{"formula": "rhombohedral calcium metagermanate", "sg": "R-3", "xc": "HSE06", "calculated direct gap Eg^dir [eV]": 6.15, "calculated band gap in the presence of spin-orbit coupling [eV]": 5.78}
{"formula": "rhombohedral Cs2ZrTe3O12", "sg": "R-3m", "xc": "HSE06", "calculated direct gap Eg^dir [eV]": 3.99, "calculated band gap in the presence of spin-orbit coupling [eV]": 3.52, "calculated direct gap Eg,dir with spin-orbit coupling included [eV]": 4.00}
{"formula": "rhombohedral CaRh2TeO6", "sg": "R3", "xc": "HSE06", "calculated direct gap Eg^dir [eV]": 2.47, "calculated band gap in the presence of spin-orbit coupling [eV]": 1.93, "calculated direct gap Eg,dir with spin-orbit coupling included [eV]": 2.43}
{"formula": "orthorhombic silver selenate", "sg": "Fddd", "xc": "HSE06", "calculated direct gap Eg^dir [eV]": 2.41, "calculated band gap in the presence of spin-orbit coupling [eV]": 2.16}